Calculated properties

Q: What does DD-PBE0 on HSE06 geometries give for Hg on Ge's site in rutile GeO2 [P42/mnm] (charge -1, spin 1/2, about D2h symmetry, nucleus: Ge with 6 O at 1.86 to 1.91 Å, 5.77 Å from the atom with the most spin, mean of 2 alike) (remark: the sign means little, as η is near 1)?
A: The quadrupole coupling eQVzz/h of ⁷³Ge is -20.1 MHz.